Task: estimate the PBEsol+D3(BJ) result for GaNaK₂H₆ (Fm3̄m) (remark: doubtful: the cell and its end members may not have kept one structure).
Answer: energy relative to the composition-weighted average of K₃GaH₆ and Na₃GaH₆ in their Fm3̄m forms -85.15 meV per atom

Q: What does PBEsol+D3(BJ) give for GaNa₂KH₆ (Fm3̄m) (remark: doubtful: the cell and its end members may not have kept one structure)?
A: The energy relative to the composition-weighted average of K₃GaH₆ and Na₃GaH₆ in their Fm3̄m forms is 123.8 meV per atom.